First-principles data

Calculations on a sheet of In<sub>2</sub>SeS (uniaxially strained in-plane by +2%, normal to a shortest lattice vector) with PBEsol yield a lateral strain ε<sub>lat</sub> (in-plane) of -0.537 %.
With PBE, we obtain for a sheet of SnPt2SSe5 (-0.5% uniaxial strain in its plane, at right angles to a shortest lattice vector) a lateral strain ε<sub>lat</sub> (in-plane) of 0.105 %.
With PBEsol, we obtain for a sheet of SnGeBi<sub>4</sub>Te<sub>8</sub> (uniaxially strained in-plane by +1%, normal to a shortest lattice vector) a lateral strain ε<sub>lat</sub> (in-plane) of -0.235 %.
With PBEsol, we obtain for a sheet of P<sub>2</sub>Se<sub>3</sub> (uniaxially strained in-plane by +1%, normal to a shortest lattice vector) a lateral strain ε<sub>lat</sub> (in-plane) of -0.935 %.
Calculations on a sheet of NaSbSeTe (uniaxial Δa/a<sub>0</sub> = -1.2%, with a the shortest lattice vector) with PBEsol yield a lateral strain ε<sub>lat</sub> (in-plane) of 0.629 %.
Calculations on a sheet of Hf<sub>4</sub>ZrS<sub>10</sub> (uniaxially strained in-plane by +1%, normal to a shortest lattice vector) with LDA yield a lateral strain ε<sub>lat</sub> (in-plane) of -0.172 %.
With r2SCAN, we obtain for a sheet of Hf<sub>2</sub>TiSe<sub>6</sub> (uniaxial Δa/a<sub>0</sub> = -1%, with a the shortest lattice vector) a lateral strain ε<sub>lat</sub> (in-plane) of 0.202 %.
Calculations on a sheet of Pb<sub>2</sub>SSe (uniaxially strained in-plane by -1%, normal to a shortest lattice vector) with PBE yield a lateral strain ε<sub>lat</sub> (in-plane) of 0.443 %.
Calculations on a sheet of SbVSe4 (+1.6% uniaxial strain in its plane, at right angles to a shortest lattice vector) with PBEsol yield a lateral strain ε<sub>lat</sub> (in-plane) of -1.016 %.
Calculations on a sheet of In<sub>2</sub>GaSe<sub>2</sub>S (uniaxial Δa/a<sub>0</sub> = +1.5%, with a the shortest lattice vector) with PBEsol yield a lateral strain ε<sub>lat</sub> (in-plane) of -0.422 %.
With PBEsol, we obtain for a sheet of GeSe (uniaxial Δa/a<sub>0</sub> = +0.75%, with a the shortest lattice vector) a lateral strain ε<sub>lat</sub> (in-plane) of -0.606 %.
Calculations on a sheet of TiVO<sub>4</sub> (uniaxially strained in-plane by -1.5%, normal to a shortest lattice vector) with PBEsol yield a lateral strain ε<sub>lat</sub> (in-plane) of 0.435 %.
Calculations on a sheet of HfTiS<sub>2</sub>Se<sub>2</sub> (uniaxial Δa/a<sub>0</sub> = +1%, with a the shortest lattice vector) with r2SCAN yield a lateral strain ε<sub>lat</sub> (in-plane) of -0.210 %.
With r2SCAN, we obtain for a sheet of GeSnS<sub>2</sub>Se<sub>2</sub> (uniaxial Δa/a<sub>0</sub> = -2.4%, with a the shortest lattice vector) a lateral strain ε<sub>lat</sub> (in-plane) of 0.627 %.
Calculations on a sheet of WSeTe (uniaxial Δa/a<sub>0</sub> = -0.5%, with a the shortest lattice vector) with PBEsol yield a lateral strain ε<sub>lat</sub> (in-plane) of 0.079 %.
With r2SCAN, we obtain for a sheet of Hf<sub>2</sub>Ti<sub>2</sub>S<sub>4</sub>TeSe<sub>3</sub> (uniaxial Δa/a<sub>0</sub> = -1.5%, with a the shortest lattice vector) a lateral strain ε<sub>lat</sub> (in-plane) of 0.290 %.